DFT results

| Crystal | Space group | System | Functional | Surface formation energy [J m⁻²] |
|---|---|---|---|---|
| orthorhombic HfPTe | No. 71 | (100) slab, 10.8 Å film | r2SCAN | 1.2 |
| tetragonal TaTi | No. 129 | (100) slab, 8.2 Å film | EAM (force field) | 1.9 |
| Ba3Ag2Sn2 | C2/m | (010) surface, 9.9 Å film | r2SCAN | 0.6 |
| orthorhombic Mn2MoB4 | No. 71 | (100) slab, 4.5 Å film | PET-OMat-S (machine-learned potential) | 3.0 |